Calculated properties

* VNi₉Sb₂ (space group No. 123): r2SCAN + spin-orbit coupling MCA constant 0.62 MJ/m³, magnetocrystalline anisotropy energy 0.14 meV per magnetic atom
* SrCo2In5 (space group Immm): r2SCAN + spin-orbit coupling MCA constant 0.023 MJ/m³, magnetocrystalline anisotropy energy 0.013 meV per magnetic atom
* Rb3Na2IrO6 (space group C2/m): r2SCAN DOS at EF with SOC 0.28 per eV per atom
* FrOs₂O₆ (space group No. 227), 189Os Mössbauer effect: r2SCAN Mössbauer quadrupole coupling of osmium -8.05 mm/s, EFG Vzz (Os) -11.3 ×10²¹ V/m², Os-site field-gradient asymmetry parameter 0.24
* WMnRh6 (space group P4/mmm): r2SCAN + spin-orbit coupling manganese orbital moment m_orb for S ∥ c 0.035 μ_B, manganese orbital moment m_orb for S ∥ a 0.029 μ_B
* Ca₂Ir₂Ga (space group No. 15), 193Ir Mössbauer effect: r2SCAN Mössbauer quadrupole splitting of iridium -4.59 mm/s, EFG Vzz (Ir) -29.0 ×10²¹ V/m², Ir-site field-gradient asymmetry parameter 0.39
* Nb2PdS6 (space group C2/m): r2SCAN + spin-orbit coupling (remark: The undoped crystal's own electrons and holes change the coefficient by 10 μV/K or more up to 10²⁰ per cm³ at 300 K, up to 10²⁰ at 600 K and up to 10²¹ at 900 K, and the second set's often at heavier doping and lower temperature too. Those values, of which some even have their sign reversed, hang on the overlap, and on giving electrons and holes the same relaxation time. r2SCAN can close a real gap. HSE06 gives these bands a gap of 0.01 eV) thermopower S at room temperature (undoped, direction of second-highest electrical conductivity) -4 uV/K
* Zn₃InGaO₆ (space group No. 160), Fe dopant on a Zn site (Fe_Zn), 3a position with (x, y, z) = (0, 0, 0.12): r2SCAN with HSE06 band edges (remark: further charges may be stable) classical NMP barrier (e⁻ capture, initial charge state +2) 0.54 eV
* YNi₄Au₃O₁₂ (space group No. 204): r2SCAN+U B/G 2.63
* CoW₂Cl₁₀ (space group No. 9): HSE06 largest sphere-integrated Co moment magnitude 2.63 μ_B, largest sphere-integrated W moment magnitude 1.76 μ_B
* diamond-cubic Ge (space group No. 227), substitutional Ba atom (Ba_Ge): r2SCAN with HSE06 band edges (remark: further charges may be stable; this method failed its lab check on such levels) (-/0) charge transition level above the VBM 0.25 eV, (-/0) charge transition level below the CBM 0.51 eV, (2-/-) charge transition level above the VBM 0.39 eV, (2-/-) charge transition level below the CBM 0.37 eV
* Rb2OsCl6 (space group I4/mmm): r2SCAN+rVV10 EFG Vzz (Os) 35.0 ×10²¹ V/m², Os-site field-gradient asymmetry parameter 0.00
* Sr₂CuAuAl₄ (space group No. 38), 197Au Mössbauer effect: r2SCAN Mössbauer quadrupole splitting of gold 1.61 mm/s, EFG Vzz (Au) 13.2 ×10²¹ V/m², Au-site field-gradient asymmetry parameter 1
* Rb₂Cd(SeO₃)₂ (space group No. 166), Cd vacancy (V_Cd): HSE06 (2+/3+) charge transition level above the VBM 0.23 eV, (+/2+) charge transition level above the VBM 0.37 eV, (0/+) charge transition level above the VBM 0.52 eV
* CdBeS₂ (space group No. 26), V_Be migration, ion charge: 2, path: the easiest that leads in all three directions: r2SCAN on a learned potential's paths 3D percolation barrier for hops only between the migrating ion's own lattice sites 4.21 eV
* Sc₀.₉Mg₀.₁O₁.₄₅ in contact with MoTe₂ monolayer: r2SCAN (remark: a learned potential made the glass; this method failed its lab check) dielectric film density 3.654 g/cm^3, ion-clamped dielectric constant of the insulator 4.114
* ZrCrP (space group No. 62): r2SCAN + spin-orbit coupling MCA constant 0.049 MJ/m³, magnetocrystalline anisotropy energy 0.014 meV per magnetic atom
* LaAuIn₆ (space group No. 123): r2SCAN EFG Vzz (Au) 5.87 ×10²¹ V/m², Au-site field-gradient asymmetry parameter 0.00
* HfTaMn₂Ir₂Al₂ (space group No. 115): r2SCAN EFG Vzz (Hf) -1.55 ×10²¹ V/m², Hf-site field-gradient asymmetry parameter 0.14, absolute value of eQV_zz/h at the hafnium nucleus 127 MHz, highest zero-field quadrupole resonance frequency of the Hf nuclei 27.1 MHz, Ta-site field-gradient asymmetry parameter 0.69
* AgCu₂PS₄ (space group No. 121): GW (G0W0@r2SCAN) calculated direct gap Eg^dir 2.45 eV, calculated band-gap energy (incl. SOC) 2.43 eV, calculated direct gap Eg,dir with spin-orbit coupling included 2.43 eV
* Zr3Ir2Zn3 (space group P-62m): r2SCAN EFG Vzz (Ir) 27.2 ×10²¹ V/m², Ir-site field-gradient asymmetry parameter 0.00
* La₂CoCuAu (space group No. 63): r2SCAN + spin-orbit coupling lanthanum orbital moment m_orb for S ∥ c -0.016 μ_B, orbital magnetic moment of lanthanum with spins along the b axis -0.011 μ_B
* tetragonal BaSrTi₂O₆(100) [perovskite (110)] deposited on orthorhombic Bi₂Al₄O₉(010): r2SCAN+rVV10 with HSE06 band edges VBO (BaSrTi₂O₆ relative to Bi₂Al₄O₉) -0.96 eV, CBO (BaSrTi₂O₆ relative to Bi₂Al₄O₉) -1.46 eV
* LiY3Si2O8F2 (space group C2/c), electrons: HSE06 + spin-orbit coupling S at carrier concentration 1e+21 cm⁻³ and T = 300 K -23 uV/K